DFT results

crystal	system	theory	remark	spin moment change Δm_s of the FM slab on coating [μB per molecule]
bare Ni(111)	ordered monolayer of the amine C8H19N (R-NH2 → RNH2*, R = octyl), 4.81 molecules per nm², 1 per cell	rev-vdW-DF2	not checked against measurements; uncertain by about 0.2 μB	-0.2